Task: estimate the rev-vdW-DF2 result for an ordered monolayer of the carboxylic acid C13H26O2 (R-COOH → RCOO* + ½ H2, R = dodecyl) on bare Cu(100) (4.51 molecules per nm², 2 per cell) (remark: not checked against measurements).
Answer: monolayer formation energy per molecule from the uncoated substrate and the vapor (negative values favorable) -1.88 eV, ΔE_rxn per unit area (vs uncoated surface + gas, negative if exothermic) -8.5 eV/nm² and φ (uncoated substrate) 4.81 eV